Simulation summary

- AgBi3S5 in C2/m, substitutional cadmium impurity at the bismuth site (site 1 of 3), 1 in 18: DFT (PBEsol) (remark: doubtful) substitution energy -0.06 eV
- Hf3CrAl3Ge2 in P31m, neutral hafnium self-interstitial, 27-atom cell, from the pure elements: MACE-MPA-0 (machine-learned potential) defect formation energy 3.49 eV
- Sc8AlInSe2S4 in C2/m: DFT (PBEsol) transverse speed of sound in a polycrystal 3.240 km/s, elastic Debye temperature 403.1 K
- (001) FeB-type HfSi surface, 10.4 Å film: r2SCAN+rVV10 (remark: doubtful: it includes the strain energy of another functional's geometry) surface energy 2.73 J/m²
- Rh2CuGe in Fm-3m: r2SCAN+rVV10 density of states within about 0.4 eV of the Fermi level 0.400 states/eV per atom
- Rb2AsOF5 in I4mm: DFT (PBEsol) (remark: without LO-TO splitting) top optical phonon 846 cm⁻¹
- MoP2 in Cmc21, substitutional yttrium impurity at the molybdenum site, 1 in 12: hybrid DFT (HSE06) substitution energy 1.35 eV
- CaAuCu4 in F-43m, neutral gold vacancy, 24-atom cell, from the pure elements: PET-OMAD-S (machine-learned potential) defect formation energy 1.76 eV